Calculated properties

transition-state theory on ωB97M-V//r2SCAN+rVV10 predicts that the reaction O-H* + SiMe3Cl → O-SiMe3* + HCl (SiMe3Cl = chlorotrimethylsilane) on a-SiO2 with an OH site density of 4.1 sites/nm² (1.45 nm² slab cell, gas phase at 10 Pa) (remark: r2SCAN+rVV10 missed its lab check on sticking probabilities; one patch of a glass that a learned potential made; the slab has a lower form) has a log10 of the net rate per site in s⁻¹ at 150 °C, for this reaction in the absence of competing ones of -8.4, a log10 of the net rate per site in s⁻¹ at 250 °C, for this reaction in the absence of competing ones of -6.9, a log10 of the net rate per site in s⁻¹ at 350 °C, for this reaction in the absence of competing ones of -5.9 and a log10 of the net rate per site in s⁻¹ at 450 °C, for this reaction in the absence of competing ones of -5.2.
transition-state theory on rev-vdW-DF2//r2SCAN+rVV10 gives the reaction Hf(NMe2)4 → Hf(NMe2)3* + NMe2* (Hf(NMe2)4 = tetrakis(dimethylamido)hafnium) at a full inhibitor layer of benzenethiol (bound by PhSH → C6H5* + S* + ½ H2; 2.0 per nm²) on bare W(110) (1.48 nm² cell, gas at 10 Pa) (remark: not checked against measurements; the inhibitors move aside, over an unknown barrier; the product can fall back, so it assumes a further step that takes 1 s; with estimated vibrations) a log10 of the net rate per site in s⁻¹ at 150 °C, for this reaction in the absence of competing ones of -13.6, a log10 of the net rate per site in s⁻¹ at 250 °C, for this reaction in the absence of competing ones of -12.7 and a log10 of the net rate per site in s⁻¹ at 350 °C, for this reaction in the absence of competing ones of -13.7.
transition-state theory on optB88-vdW//r2SCAN+rVV10 predicts that the reaction Ru(EtCp)2 → C14H17Ru* + H* (by C-H scission, on the surface's metal atoms; Ru(EtCp)2 = bis(ethylcyclopentadienyl)ruthenium) at a full inhibitor layer of hexanethiol (bound by HexSH → C6H13S* + ½ H2; 5.6 per nm²), less one molecule per cell, on bare TiN(100) (1.78 nm² cell, gas at 10 Pa) (remark: not checked against measurements; from a constrained structure, not a true saddle; the final products' energy is unknown; with estimated vibrations) has a log10 of the net rate per site in s⁻¹ at 150 °C, for this reaction in the absence of competing ones of -29.1, a log10 of the net rate per site in s⁻¹ at 250 °C, for this reaction in the absence of competing ones of -23.7 and a log10 of the net rate per site in s⁻¹ at 350 °C, for this reaction in the absence of competing ones of -20.0.
transition-state theory on HSE06-D3(BJ)//r2SCAN+rVV10 predicts that the reaction Ru(dmbd)(CO)3 → RuC9H10O3(NH2)* (in which the surface's Si-N bond parts, with what it took from the surface in brackets; Ru(dmbd)(CO)3 = tricarbonyl(2,3-dimethylbutadiene)ruthenium) at a full inhibitor layer of acetylacetone (enol) (bound by Hacac + NH2* → C5H7O2* + NH3; 3.4 per nm²), less one molecule per cell, on NH2/NH-terminated amorphous Si3N4 (4.3 NH2/nm², 4.3 NH/nm²) (1.16 nm² slab cell, gas phase at 10 Pa) (remark: not checked against measurements; its edge-sharing tetrahedra may be unusually reactive; one patch of a glass that a learned potential made; the product can fall back, so it assumes a further step that takes 1 s; the slab has a lower form; with estimated vibrations) has a log10 of the net rate per site in s⁻¹ at 150 °C, for this reaction in the absence of competing ones of -24.5, a log10 of the net rate per site in s⁻¹ at 250 °C, for this reaction in the absence of competing ones of -23.0 and a log10 of the net rate per site in s⁻¹ at 350 °C, for this reaction in the absence of competing ones of -21.9.